Calculated properties

compound & symmetry & method & visible light transmission (VLT) through a 10 nm film [%] \\
\hline
YGeS & I4/mmm, No. 139 & r²SCAN & 50 \\
silver antimony selenide & Cm, No. 8 & r2SCAN+rVV10 & 28 \\